| Formula | Case | Method | Remark | Result |
|---|---|---|---|---|
| bare TiN(100) surface | bis(tert-butylimido)bis(dimethylamido)molybdenum adsorbed on a full inhibitor layer of butylphosphonic acid (bound by BuPO3H2 → PC4H10O3* + ½ H2; 5.6 per nm²), less one molecule per cell,, 1.78 nm² of surface per supercell | transition-state theory on optB88-vdW//r2SCAN+rVV10 | not checked against measurements; with estimated vibrations | common logarithm of k_des in s⁻¹ for the molecularly adsorbed species leaving intact at 150 °C 8.4; common logarithm of k_des in s⁻¹ for the molecularly adsorbed species leaving intact at 250 °C 10.6; common logarithm of k_des in s⁻¹ for the molecularly adsorbed species leaving intact at 350 °C 12.0 |
| wurtzite CoO(0001) with 5.7 bridging OH per nm² (a model of cobalt's native oxide) | tetrakis(dimethylamido)hafnium adsorbed on a full inhibitor layer of butanethiol (bound by BuSH + OH* → C4H9S* + H2O; 5.7 per nm²), less one molecule per cell,, 1.40 nm² cell | transition-state theory on optB88-vdW//r2SCAN+rVV10 | not checked against measurements; this method nearly closes the oxide's gap; with estimated vibrations | common logarithm of k_des in s⁻¹ for the molecularly adsorbed species leaving intact at 150 °C 11.3; common logarithm of k_des in s⁻¹ for the molecularly adsorbed species leaving intact at 250 °C 12.8 |
| non-crystalline SiO2 with 4.1 surface OH groups per square nanometer | tetrakis(dimethylamido)hafnium adsorbed on a full inhibitor layer of acetic acid (bound by AcOH + OH* → C2H3O2* + H2O; 3.4 per nm²), less one molecule per cell,, 1.45 nm² of surface per supercell | transition-state theory on ωB97M-V//r2SCAN+rVV10 | not checked against measurements; one patch of a glass that a learned potential made; the slab has a lower form; with estimated vibrations | common logarithm of k_des in s⁻¹ for the molecularly adsorbed species leaving intact at 150 °C 10.8; common logarithm of k_des in s⁻¹ for the molecularly adsorbed species leaving intact at 250 °C 13.0 |
| amorphous Si3N4 with 4.3×10¹⁴ cm⁻² NH2 and 4.3×10¹⁴ cm⁻² NH | Mo(CO)6 adsorbed on a full inhibitor layer of acetic acid (bound by AcOH + NH2* → C2H3O2* + NH3; 4.3 per nm²), less one molecule per cell,, 1.16 nm² of surface per supercell | transition-state theory on rev-vdW-DF2//r2SCAN+rVV10 | not checked against measurements; one patch of a glass that a learned potential made; the slab has a lower form; with estimated vibrations | common logarithm of k_des in s⁻¹ for the molecularly adsorbed species leaving intact at 150 °C 12.3 |
| non-crystalline Ta2O5 with 4.7 surface OH groups per square nanometer | inhibitor layer of pyridine (bound by pyridine → pyridine*), 1.27 nm² periodic slab, molecular surface concentration 0.8 nm⁻² | transition-state theory on optB88-vdW//r2SCAN+rVV10 | r2SCAN+rVV10 missed its lab check on layers' densities and losses; one patch of a glass that a learned potential made; the slab has a lower form | common logarithm of k_des in s⁻¹ for the molecularly adsorbed species leaving intact at 150 °C -0.5; common logarithm of k_des in s⁻¹ for the molecularly adsorbed species leaving intact at 250 °C 2.9; common logarithm of k_des in s⁻¹ for the molecularly adsorbed species leaving intact at 350 °C 5.1; common logarithm of k_des in s⁻¹ for the molecularly adsorbed species leaving intact at 450 °C 6.7 |
| pristine Ru(0001) | tetrakis(tert-butoxo)hafnium adsorbed on a full inhibitor layer of butanethiol (bound by BuSH → C4H9S* + ½ H2; 5.7 per nm²), 1.57 nm² of surface per supercell | transition-state theory on optB88-vdW//r2SCAN+rVV10 | not checked against measurements; with estimated vibrations | common logarithm of k_des in s⁻¹ for the molecularly adsorbed species leaving intact at 150 °C 9.3; common logarithm of k_des in s⁻¹ for the molecularly adsorbed species leaving intact at 250 °C 11.5; common logarithm of k_des in s⁻¹ for the molecularly adsorbed species leaving intact at 350 °C 13.0 |
| pristine W(110) | dicarbonyl(methylcyclopentadienyl)(nitrosyl)molybdenum adsorbed on a full inhibitor layer of acetic acid (bound by AcOH → C2H3O2* + ½ H2; 7.4 per nm²), less one molecule per cell,, 1.48 nm² of surface per supercell | transition-state theory on optB88-vdW//r2SCAN+rVV10 | not checked against measurements; with estimated vibrations | common logarithm of k_des in s⁻¹ for the molecularly adsorbed species leaving intact at 150 °C 11.8; common logarithm of k_des in s⁻¹ for the molecularly adsorbed species leaving intact at 250 °C 13.0 |
| Si(100)-(2×1):Cl with one Cl per dimer atom | GeH4 adsorbed, 1.18 nm² of surface per supercell | transition-state theory on rev-vdW-DF2//r2SCAN+rVV10 | not checked against measurements | common logarithm of k_des in s⁻¹ for the molecularly adsorbed species leaving intact at 350 °C 13.1; common logarithm of k_des in s⁻¹ for the molecularly adsorbed species leaving intact at 450 °C 13.1 |
| amorphous Al2O3 with 7.2 OH per nm² | tricarbonyl(trimethylenemethane)ruthenium adsorbed on a full inhibitor layer of aniline (bound by aniline + OH* → C6H6N* + H2O; 4.5 per nm²), less one molecule per cell,, 1.11 nm² cell | transition-state theory on optB88-vdW//r2SCAN+rVV10 | not checked against measurements; one patch of a glass that a learned potential made; the slab has a lower form; with estimated vibrations | common logarithm of k_des in s⁻¹ for the molecularly adsorbed species leaving intact at 150 °C 10.8; common logarithm of k_des in s⁻¹ for the molecularly adsorbed species leaving intact at 250 °C 12.2; common logarithm of k_des in s⁻¹ for the molecularly adsorbed species leaving intact at 350 °C 13.0 |
| pristine Cu(111) | tetrakis(ethylmethylamido)hafnium adsorbed on a full inhibitor layer of butylphosphonic acid (bound by BuPO3H2 → PC4H10O3* + ½ H2; 5.4 per nm²), less one molecule per cell,, 1.48 nm² of surface per supercell | transition-state theory on optB88-vdW//r2SCAN+rVV10 | not checked against measurements; the reference layer relaxed to a lower form; with estimated vibrations | common logarithm of k_des in s⁻¹ for the molecularly adsorbed species leaving intact at 150 °C 11.5 |
| pristine Mo(110) | (diisopropylamino)silane adsorbed on a full inhibitor layer of aniline (bound by aniline → C6H6N* + ½ H2; 2.6 per nm²), 1.54 nm² of surface per supercell | transition-state theory on rev-vdW-DF2//r2SCAN+rVV10 | not checked against measurements; with estimated vibrations | common logarithm of k_des in s⁻¹ for the molecularly adsorbed species leaving intact at 150 °C 12.7 |
| non-crystalline HfO2 with 6.7 surface OH groups per square nanometer | tetrakis(dimethylamido)hafnium adsorbed on a full inhibitor layer of aniline (bound by aniline + OH* → C6H6N* + H2O; 4.2 per nm²), 1.19 nm² of surface per supercell | transition-state theory on optB88-vdW//r2SCAN+rVV10 | not checked against measurements; one patch of a glass that a learned potential made; with estimated vibrations | common logarithm of k_des in s⁻¹ for the molecularly adsorbed species leaving intact at 150 °C 8.8; common logarithm of k_des in s⁻¹ for the molecularly adsorbed species leaving intact at 250 °C 10.8; common logarithm of k_des in s⁻¹ for the molecularly adsorbed species leaving intact at 350 °C 12.1 |